LaRh3B (Pm-3m) (+1.5% uniaxial strain along [001]) was studied in MACE-MPA-0 (machine-learned potential), where its strain energy Es equals 2.019 meV per atom and its uniaxial stress (tension positive) equals 2.725 GPa. Within SevenNet-l3i5 (machine-learned potential), NiAuSn8 (C222) (-1.2% biaxial strain in the (100) plane) is found to have a strain energy Es of 1.080 meV per atom and a mean in-plane stress (negative in compression) of -0.563 GPa. Within PBEsol, MAX-phase GaMo₂C ((0001) plane strained biaxially by +2.4%, remaining dimensions unchanged) (remark: doubtful) is found to have a strain energy Es of 17.16 meV per atom. Cr₂MnO₄ (F-43m, no. 216) (ε_biax = +2% in the (001) plane) was studied in rigid-ion Morse (force field), where its strain energy Es equals 4.430 meV per atom and its mean in-plane stress (negative in compression) equals 3.179 GPa. ordered Ge₁.₅Si₁.₅N₄ (Imm2, no. 44) (+0.75% uniaxial strain parallel to [100]) was studied in PET-OMAD-S (machine-learned potential), where its strain energy Es equals 0.779 meV per atom and its uniaxial stress (tension positive) equals 3.813 GPa. SnGe₄Si (Imm2, no. 44) (ε_biax = -2% in the (001) plane) was studied in PBEsol (remark: doubtful), where its strain energy Es equals 7.378 meV per atom. ordered Sn₀.₂₅Ge₀.₇₅O₂ (Pmmm, no. 47) (ε_biax = -3% in the (001) plane) was studied in rigid-ion Morse (force field), where its strain energy Es equals 40.15 meV per atom and its mean in-plane stress (negative in compression) equals -22.68 GPa. PbS2 (I4/mcm) (-1% biaxial strain in the (100) plane) was studied in PBE, where its strain energy Es equals 0.874 meV per atom and its mean in-plane stress (negative in compression) equals -0.580 GPa.